Simulation summary

Task: estimate the DD-r²SCAN result for Au on Si's site in diamond cubic Si (Fd-3m) (net spin 1 μB at charge 0 and 0 μB at charge -1) (remark: the spin is unsure; such values missed their lab check).
Answer: Eem for electron capture at q = 0 (vertical, if radiative) 0.41 eV, vertical optical ionization energy, electron to the conduction band, initial charge state -1 0.65 eV, photon energy of vertical emission on hole capture at charge -1, if radiative 0.50 eV and E_abs for hole photoemission to the valence band from q = 0 (vertical) 0.74 eV

Task: estimate the r²SCAN result for a Ge-vacancy complex in C (Fd-3m, no. 227) (net magnetization 2 μB (q = 0), 1 μB (q = -1)) (remark: such energies were too low in their lab check).
Answer: Eem for electron capture at q = 0 (vertical, if radiative) 2.80 eV, vertical optical ionization energy, electron to the conduction band, initial charge state -1 2.87 eV, photon energy of vertical emission on hole capture at charge -1, if radiative 1.48 eV and E_abs for hole photoemission to the valence band from q = 0 (vertical) 1.55 eV

Q: What does HSE give for O-site Se in alpha-Al2O3 (R-3c, no. 167) (net magnetization 1 μB (q = +1), 0 μB (q = 0)) (remark: one charge is never the lowest (negative U); such energies were too low in their lab check)?
A: The Eem for electron capture at q = +1 (vertical, if radiative) is 4.55 eV, the vertical optical ionization energy, electron to the conduction band, initial charge state 0 is 6.90 eV, the photon energy of vertical emission on hole capture at charge 0, if radiative is 1.21 eV and the E_abs for hole photoemission to the valence band from q = +1 (vertical) is 3.57 eV.

Task: estimate the DD-r²SCAN result for Hf-site In in baddeleyite-type HfO2 (net magnetization 2 μB (q = +1), 1 μB (q = 0)) (remark: the same atoms are lower as another defect; such values missed their lab check).
Answer: Eem for electron capture at q = +1 (vertical, if radiative) 4.47 eV

Q: What does DD-r²SCAN give for Si-site Fe in α-quartz SiO2 (P3221, no. 154) (net magnetization 3 μB (q = +1), 4 μB (q = 0)) (remark: such values missed their lab check)?
A: The Eem for electron capture at q = +1 (vertical, if radiative) is 7.03 eV, the vertical optical ionization energy, electron to the conduction band, initial charge state 0 is 10.05 eV, the photon energy of vertical emission on hole capture at charge 0, if radiative is 0.53 eV and the E_abs for hole photoemission to the valence band from q = +1 (vertical) is 3.55 eV.

Q: What does DD-r²SCAN give for O-site N in β-Ga2O3 (C2/m, no. 12) (3-fold Ga-coordinated O site, mean distance 1.91 Å, total magnetic moment 1 μB for q = +2 and 0 μB for q = +1, metastable configuration for q = +1) (remark: the host also self-traps holes; such values missed their lab check)?
A: The photon energy of vertical emission on hole capture at charge +1, if radiative is 0.91 eV and the E_abs for hole photoemission to the valence band from q = +2 (vertical) is 4.59 eV.

Task: estimate the r²SCAN result for O-site P in rock-salt MgO (net magnetization 1 μB (q = +4), 0 μB (q = +3)) (remark: it has rearranged away from the named sites; one charge is never the lowest (negative U); an unsure charge correction; such energies were too low in their lab check).
Answer: Eem for electron capture at q = +4 (vertical, if radiative) 3.93 eV and E_abs for hole photoemission to the valence band from q = +4 (vertical) 1.76 eV

Q: What does DD-r²SCAN give for Ga-site Au in InGaZnO4 (P2/m, no. 10) (cation-ordered cell, M = 1 μB at charge +1, M = 0 μB at charge 0) (remark: such values missed their lab check)?
A: The Eem for electron capture at q = +1 (vertical, if radiative) is 1.92 eV, the vertical optical ionization energy, electron to the conduction band, initial charge state 0 is 3.74 eV, the photon energy of vertical emission on hole capture at charge 0, if radiative is 0.34 eV and the E_abs for hole photoemission to the valence band from q = +1 (vertical) is 2.17 eV.

Task: estimate the DD-r²SCAN result for Ga-site Ni in α-GaN (net magnetization 3 μB (q = 0), 2 μB (q = -1)) (remark: such values missed their lab check).
Answer: Eem for electron capture at q = 0 (vertical, if radiative) 1.32 eV, vertical optical ionization energy, electron to the conduction band, initial charge state -1 2.45 eV, photon energy of vertical emission on hole capture at charge -1, if radiative 1.24 eV and E_abs for hole photoemission to the valence band from q = 0 (vertical) 2.37 eV

Task: estimate the DD-r²SCAN result for Zr-site Si in monoclinic ZrO2 (net magnetization 1 μB (q = +1), 0 μB (q = 0), metastable geometry for q = +1) (remark: such values missed their lab check).
Answer: Eem for electron capture at q = +1 (vertical, if radiative) 3.37 eV

Task: estimate the DD-r²SCAN result for the Zn interstitial in zinc-blende SiGe (chemically ordered alloy, total spin moment of 0 μ_B in the +2 charge state and 1 μ_B in the +1 charge state) (remark: such values missed their lab check).
Answer: Eem for electron capture at q = +2 (vertical, if radiative) 1.00 eV, vertical optical ionization energy, electron to the conduction band, initial charge state +1 1.03 eV, photon energy of vertical emission on hole capture at charge +1, if radiative 0.07 eV and E_abs for hole photoemission to the valence band from q = +2 (vertical) 0.10 eV

Task: estimate the DD-r²SCAN result for Si-site Mn in beta-Si3N4 (net magnetization 3 μB (q = 0), 4 μB (q = -1)) (remark: such values missed their lab check).
Answer: Eem for electron capture at q = 0 (vertical, if radiative) 4.28 eV, vertical optical ionization energy, electron to the conduction band, initial charge state -1 5.98 eV, photon energy of vertical emission on hole capture at charge -1, if radiative 0.97 eV and E_abs for hole photoemission to the valence band from q = 0 (vertical) 2.67 eV

Q: What does HSE give for a B vacancy in cubic BAs (F-43m, no. 216) (net magnetization 3 μB (q = 0), 2 μB (q = -1)) (remark: the spin is unsure; such energies were too low in their lab check)?
A: The Eem for electron capture at q = 0 (vertical, if radiative) is 0.95 eV, the vertical optical ionization energy, electron to the conduction band, initial charge state -1 is 1.26 eV, the photon energy of vertical emission on hole capture at charge -1, if radiative is 0.57 eV and the E_abs for hole photoemission to the valence band from q = 0 (vertical) is 0.88 eV.

Q: What does HSE give for Hf-site W in HfZrO4 (Pc, no. 7) (net magnetization 1 μB (q = +1), 2 μB (q = 0)) (remark: such energies were too low in their lab check)?
A: The Eem for electron capture at q = +1 (vertical, if radiative) is 1.23 eV and the vertical optical ionization energy, electron to the conduction band, initial charge state 0 is 3.11 eV.

Task: estimate the HSE result for In-site Fe in bixbyite In2O3 (Ia-3, no. 206) (In sublattice position coordinated by 6 O atoms, mean separation 2.19 Å, total spin magnetization 4 μB (charge state +1), 5 μB (charge state 0)) (remark: such energies were too low in their lab check).
Answer: Eem for electron capture at q = +1 (vertical, if radiative) 0.78 eV

Task: estimate the r²SCAN result for C-site O in 4H-SiC (quasi-cubic (k) C site, total magnetic moment 1 μB for q = +1 and 0 μB for q = 0, metastable configuration for q = +1) (remark: such energies were too low in their lab check).
Answer: Eem for electron capture at q = +1 (vertical, if radiative) 0.28 eV, vertical optical ionization energy, electron to the conduction band, initial charge state 0 2.04 eV, photon energy of vertical emission on hole capture at charge 0, if radiative 0.57 eV and E_abs for hole photoemission to the valence band from q = +1 (vertical) 2.33 eV

Task: estimate the HSE result for a substitutional Ni impurity in alpha-Ge (net magnetization 2 μB (q = 0), 1 μB (q = -1)) (remark: the spin is unsure; such energies were too low in their lab check).
Answer: Eem for electron capture at q = 0 (vertical, if radiative) 0.54 eV and E_abs for hole photoemission to the valence band from q = 0 (vertical) 0.25 eV

Q: What does r²SCAN give for Al-site Ru in w-AlN (net magnetization 0 μB (q = +1), 1 μB (q = 0)) (remark: such energies were too low in their lab check)?
A: The Eem for electron capture at q = +1 (vertical, if radiative) is 1.86 eV, the vertical optical ionization energy, electron to the conduction band, initial charge state 0 is 3.32 eV, the photon energy of vertical emission on hole capture at charge 0, if radiative is 1.59 eV and the E_abs for hole photoemission to the valence band from q = +1 (vertical) is 3.04 eV.

Q: What does HISS give for P-site O in zinc-blende GaP (F-43m, no. 216) (net magnetization 0 μB (q = +1), 1 μB (q = 0)) (remark: this level is far from its measurements; such values missed their lab check)?
A: The Eem for electron capture at q = +1 (vertical, if radiative) is 0.56 eV, the vertical optical ionization energy, electron to the conduction band, initial charge state 0 is 1.43 eV, the photon energy of vertical emission on hole capture at charge 0, if radiative is 1.11 eV and the E_abs for hole photoemission to the valence band from q = +1 (vertical) is 1.98 eV.

Task: estimate the DD-r²SCAN result for In-site Li in zinc-blende InP (F-43m, no. 216) (net magnetization 1 μB (q = -1), 0 μB (q = -2)) (remark: such values missed their lab check).
Answer: Eem for electron capture at q = -1 (vertical, if radiative) 0.91 eV and E_abs for hole photoemission to the valence band from q = -1 (vertical) 0.57 eV